DFT results

Formula, Space group, System, Functional, Remark, E_surf [J/m^2]
Ag1 Al5 Ni4, P4/mmm, "(110) slab, 4.1-Å-thick slab", r2SCAN+rVV10, -, 1.80
Al3 In2 Sb5, I-4m2, "(100) slab, 6.7-Å-thick slab", PET-MAD-S 1.6 (machine-learned potential), -, 0.59
MnP-type tungsten phosphide, Pnma, "(110) slab, 8.4-Å-thick slab", GGA-PBEsol, -, 2.60
Cd1 Pb3 Sn1 Te5, Cm, "(010) slab, 6.7-Å-thick slab", HSE, -, 0.34
As4 Mg2 Si1 Sn1, I-4, "(100) slab, 9.0-Å-thick slab", HSE, -, 0.84
RhSn2, I4/mcm, "(101) surface, 4.2 Å film", r²SCAN, -, 0.86
Pb5 Se2 Te3, R-3m, "(11-20) slab, 4.5-Å-thick slab", r²SCAN, -, 0.22
Sc3SnO, P4/mbm, "(101) surface, 12.7 Å film", SevenNet-l3i5 (machine-learned potential), doubtful, 1.23
Au1 O2 Y1, P6_3/mmc, "(10-10) slab, 6.1-Å-thick slab", MACE-MPA-0+D3(BJ) (machine-learned potential), -, 1.01
Mg1 Te3 Zn2, Cmc2_1, "(110) slab, 12.8-Å-thick slab", HSE, -, 0.26
RhPtCu2, R3m, "(11-20) surface, 5.3 Å film", HSE, doubtful: it includes the strain energy of another functional's geometry, 1.98
C1 Cl1 O2 Pb1, C2/m, "(110) slab, 16.6-Å-thick slab", LDA, doubtful: it includes the strain energy of another functional's geometry, 0.29